crystal & space group & functional & result \\
\hline
LiMnMoO₄F & P1̄, #2 & r2SCAN & maximum local moment m_max 4.13 μ_B; volume magnetization μ_0M 0.00 T; energy of the lowest non-ferromagnetic order relative to the ferromagnetic state -22 meV per magnetic atom \\
Sc₂Ag₃Sb₃ & Cmcm, #63 & r2SCAN+rVV10 & ΔE_f -0.54 eV atom⁻¹ \\
Gd₂UHfO₈ & R3̄m, #166 & r2SCAN & ΔE_f -3.64 eV atom⁻¹ \\
Nb₄Fe₄Ge₃Si₄ & I4/mmm, #139 & r2SCAN & bulk modulus B 181 GPa \\